Relaxed structures from a DFT study of Hf on Al's site next to Si on Al's site in AlN (P63mc)

They can include metastable forms, forms that only their symmetry keeps from distorting, and reference structures, such as a clean host or a free molecule. Many lattices were held, and may come from another functional. Learned potentials proposed many of the starting structures, and made any amorphous part.

A supercell with the defect (78 Al, 1 Hf, 80 N and 1 Si atoms, charge +1, net moment 1 μB), relaxed in HSE06:
160
Lattice="-12.4285 0 0 6.2142 -5.3817 9.9579 -1.5536 13.4542 0" pbc="T T T"
Al -6.218 1.789 0.002
Al -12.489 1.876 0.019
Al -9.3 1.866 0.002
Al -7.752 4.501 0.004
Al -4.666 4.48 0.005
Al -1.571 4.514 0.002
Al -9.317 7.131 0.015
Al -12.417 7.158 0.006
Al -6.208 7.173 0.006
Al -3.121 7.164 0.007
Si -10.824 9.784 0.021
Al -1.579 9.84 0.001
Al -7.754 9.867 0.007
Al -9.261 12.527 0.006
Al -6.208 12.56 0.004
Al -3.149 12.554 -0.001
N -10.864 9.841 1.799
N -10.847 -0.884 1.929
N -7.755 -0.906 1.893
N -4.656 -0.896 1.901
N -1.549 -0.897 1.893
N -9.318 1.804 1.896
N -6.215 1.789 1.899
N -3.109 1.794 1.899
N -0.009 1.809 1.911
N -10.878 4.483 1.897
N -7.764 4.488 1.907
N -4.662 4.486 1.908
N -1.558 4.492 1.902
N -9.317 7.163 1.908
N -6.213 7.174 1.908
N -3.111 7.174 1.907
N 0 7.175 1.896
N -7.764 9.861 1.901
N -4.66 9.865 1.9
N -1.544 9.869 1.888
Al -10.874 0.918 2.501
Al -7.768 0.898 2.486
Al -4.66 0.898 2.492
Al -1.556 0.899 2.492
Al -9.322 3.595 2.491
Al -6.213 3.582 2.488
Al -3.107 3.587 2.489
Al -0.006 3.599 2.501
Al -10.878 6.269 2.492
Al -7.757 6.274 2.506
Al -4.664 6.279 2.502
Al -1.559 6.278 2.494
Al -9.299 8.95 2.486
Al -6.206 8.963 2.5
Al -3.106 8.97 2.488
Al -0.011 8.958 2.484
Al -10.857 11.67 2.482
Al -7.754 11.66 2.495
Al -4.656 11.662 2.488
Al -1.547 11.672 2.484
N -9.314 -1.812 4.373
N -6.211 -1.792 4.386
N -3.104 -1.789 4.384
N 0.001 -1.797 4.383
N -7.77 0.894 4.387
N -4.66 0.898 4.394
N -1.554 0.897 4.391
N 1.552 0.9 4.393
N -9.326 3.587 4.388
N -6.214 3.581 4.386
N -3.104 3.586 4.39
N -0.003 3.593 4.399
N -7.767 6.278 4.413
N -4.669 6.284 4.411
N -1.554 6.279 4.392
N 1.547 6.276 4.384
N -9.332 8.975 4.368
N -6.215 8.963 4.411
N -3.101 8.97 4.383
N 0.008 8.975 4.373
Al -7.768 -0.899 4.975
Al -4.657 -0.897 4.977
Al -1.549 -0.896 4.976
Al 1.556 -0.901 4.965
Al -9.323 1.791 4.978
Al -6.215 1.789 4.978
Al -3.106 1.792 4.978
Al -0.001 1.795 4.98
Al -7.769 4.467 4.968
Al -4.66 4.477 4.962
Al -1.556 4.484 4.983
Al 1.552 4.484 4.982
Al -9.336 7.179 4.963
Al -6.218 7.173 5.013
Al -3.103 7.179 4.976
Al -0.001 7.177 4.974
Al -7.776 9.872 4.97
Al -4.65 9.875 4.967
Al -1.553 9.868 4.98
Al 1.553 9.865 4.991
N -6.229 -3.576 6.859
N -3.091 -3.566 6.859
N -0.008 -3.596 6.882
N 3.102 -3.587 6.882
N -7.776 -0.892 6.873
N -4.662 -0.897 6.879
N -1.546 -0.891 6.875
N 1.553 -0.904 6.869
N -6.212 1.796 6.889
N -3.106 1.793 6.887
N 0.002 1.793 6.879
N 3.102 1.785 6.876
N -7.766 4.449 6.868
N -4.655 4.476 6.857
N -1.56 4.477 6.894
N 1.554 4.484 6.883
N -9.35 7.187 6.853
N -3.094 7.173 6.877
N -0.004 7.179 6.87
N -6.235 7.163 6.974
Al -6.196 3.591 7.441
Al -7.839 6.241 7.405
Al -6.202 9.036 7.432
Al -6.224 -1.782 7.464
Al -3.098 -1.776 7.463
Al 0 -1.798 7.464
Al 3.103 -1.791 7.468
Al -7.773 0.9 7.463
Al -4.659 0.893 7.466
Al -1.546 0.897 7.465
Al 1.551 0.888 7.463
Al -3.115 3.581 7.45
Al 0.002 3.582 7.467
Al 3.099 3.571 7.464
Al -4.614 6.261 7.455
Al -1.542 6.277 7.463
Al 1.54 6.28 7.464
Al -3.123 8.962 7.474
Al -0.006 8.97 7.469
Al 3.104 8.973 7.464
N -4.696 -4.237 9.325
N -7.912 6.188 9.282
N -1.575 -4.509 9.382
N 1.547 -4.486 9.369
N 4.655 -4.483 9.367
N -0.003 -1.8 9.37
N 3.104 -1.786 9.37
N -6.244 -1.739 9.363
N -3.088 -1.745 9.364
N -4.659 0.899 9.368
N -1.546 0.909 9.368
N 1.549 0.888 9.368
N 4.662 0.928 9.367
N -6.109 3.632 9.4
N -3.163 3.571 9.406
N -0.008 3.58 9.37
N 3.104 3.561 9.367
N -4.483 6.018 9.373
N -1.522 6.264 9.363
N 1.53 6.273 9.363
Hf -6.186 7.238 9.735
Al 3.096 -3.583 9.957
Al -4.666 -0.895 9.954
Al 1.551 4.482 9.954
